Simulation summary

Formula, Symmetry, Case, Theory, Result
tetragonal LaIrGe, No. 109, under uniaxial strain of -1.6% in the [001] direction, DFT-r2SCAN, mean transverse strain 0.673 %
tetragonal ZrTiN2, No. 123, "biaxial ε_∥ = -1%, (110) plane", DFT-PBEsol, lattice constant a 3.110 Å; lattice constant c 4.356 Å; density 6.586 g/cm³; mean distance to the nearest neighbour 2.178 Å; shortest distance from Zr to its first shell of neighbours 2.178 Å; longest distance from Zr to its first shell of neighbours 2.214 Å
trigonal ScBN2, No. 156, -, vdW-DF-cx, calculated smallest direct gap 2.309 eV
orthorhombic Sn5CdO6, No. 25, "+1% biaxial strain in (001), no Poisson relaxation", PBE+D3(BJ), mean distance to the nearest neighbour 2.206 Å; shortest distance from Cd to its first shell of neighbours 2.238 Å; longest distance from Cd to its first shell of neighbours 2.349 Å
InAl3O6, Cm, on the lattice of GaAl3O6, HSE06@PBE, calculated smallest direct gap 4.617 eV
tetragonal RbN2, No. 139, "+1.5% biaxial strain in (100), no Poisson relaxation", DFT-PBEsol, mean distance to the nearest neighbour 1.744 Å; shortest distance from N to its first shell of neighbours 1.175 Å; longest distance from N to its first shell of neighbours 1.175 Å
antifluorite Li2S, No. 225, -, HSE06@PBE, calculated band gap 4.3 eV
TiRu3Al2, P-3m1, -, DFT-PBE, density 8.060 g/cm³; mean distance to the nearest neighbour 2.602 Å; lattice constant a 4.301 Å; lattice constant c 5.210 Å; mean distance from the Ti site to its 8 nearest neighbours 2.635 Å
rhombohedral BiAlO3, No. 160, at p = 2.5 GPa, DFT-PBE, calculated band gap 2.6 eV
orthorhombic TaV3O8, No. 38, under uniaxial strain of +1% in the [010] direction, DFT-PBEsol, volume 12 Å³/atom
tetragonal Zn3STe2, No. 119, -, B3LYP, calculated smallest direct gap 2.188 eV
tetragonal Cd5SeTe4, No. 82, under uniaxial strain of +1.5% in the [110] direction, DFT-PBEsol, lattice constant c 6.336 Å; density 5.845 g/cm³; mean distance to the nearest neighbour 2.723 Å; shortest distance from Te to its first shell of neighbours 2.795 Å; longest distance from Te to its first shell of neighbours 2.809 Å; mean transverse strain -0.558 %
trigonal TaWCrC, No. 164, under uniaxial strain of +1.2% in the [0001] direction, optB88-vdW, "density of states within about 0.2 eV of the Fermi level 0.860 states/eV per atom; energy relative to the unstrained cell 2.078 meV/atom; uniaxial stress, positive in tension 4.055 GPa"
monoclinic CrF2, No. 14, -, CHGNet 0.3.0+D3(BJ) (machine-learned potential), lowest optical phonon at the zone centre (negative if imaginary) 82.73 cm⁻¹
monoclinic In2GaAl3Sb6, No. 8, -, PET-MAD-S 1.6 (machine-learned potential), lowest optical phonon at the zone centre (negative if imaginary) 38.13 cm⁻¹
rhombohedral InBN2, No. 160, -, DFT (LDA), calculated smallest direct gap 0.917 eV